Within DFT-r2SCAN, Mn_i diffusion in hexagonal MoP [P-6m2] is found to have a Bader charge of Mn in the lowest-energy configuration of 0.09 e, a μ(Mn) in the lowest-energy state of 1.87 μB, a defect-induced volume change upon relaxation, lowest-energy state of 14.8 Å^3, a shortest Mn-P distance in the lowest-energy state of 2.09 Å and a shortest Mn-Mo distance in the lowest-energy state of 2.48 Å.

A manganese-on-aluminum substitution in trigonal Ni2Al3 [P-3m1] (lowest-energy inequivalent site) was studied in DFT-r2SCAN, where its q_Bader(Mn) equals 0.51 e, its Mn site moment, m(Mn) equals 3.82 μB, its Ω_rel equals 1.5 Å^3, its shortest manganese-nickel distance equals 2.47 Å and its shortest manganese-aluminum distance equals 2.70 Å.